compound & symmetry & case & theory & remark & surface energy per unit area [J/m2] \\
\hline
TaMnCo4 & F-43m & (211) surface & r2SCAN & - & 2.7 \\
Ho4NiRh3 & Pmmm & (112) surface, no spin & r2SCAN & - & 1.4 \\
HoAlO3 & Pnma & (001) surface & r2SCAN+U & - & 1.9 \\
Mg₃Ag₇Hg₂(2 2 1̄) & C2/m & - & r2SCAN & - & 0.8 \\
AgFe₂GaTe₄(1 1 1) & I4̄2m & - & r2SCAN+rVV10 & may be polar & 0.5 \\
LiCN(0 1 1) & Pnma & - & r2SCAN & - & 0.2 \\
TaRe & Pm-3m & (210) surface & r2SCAN & - & 3.8 \\
Al₄SiC₄(1 0 0) & Pnma & - & r2SCAN+rVV10 & may be polar & 2.3 \\